Calculated properties

| crystal | symmetry | system | functional | lowest zone-center optical phonon frequency (negative if imaginary) [1/cm] |
|---|---|---|---|---|
| trigonal Ga<sub>2</sub>Al<sub>2</sub>N<sub>3</sub>As | P3m1, trigonal | (0001) biaxial strain, ε = +1% | PBEsol | 51.61 |
| tetragonal Mg<sub>3</sub>BN<sub>3</sub> | P4/mmm, tetragonal | (001) biaxial strain, ε = -1.5% | PBEsol | 144.5 |
| monoclinic Hf<sub>2</sub>SnS<sub>4</sub>TeSe | Cm, monoclinic | under +2.25% shear between [100] and [010] | rVV10 | 37.93 |
| trigonal Zr<sub>3</sub>SSe<sub>5</sub> | P3m1, trigonal | - | rVV10 | 21.42 |